Computed values

| formula | space group | system | functional | result |
|---|---|---|---|---|
| MgCuSb | P6_3mc | (10-10) facet, d_slab = 15.0 Å | r2SCAN+SOC | workfunction 4.42 eV |
| Ba2TbNbO6 | I4/m | (100) facet, d_slab = 11.9 Å | r2SCAN meta-GGA | EA 2.32 eV |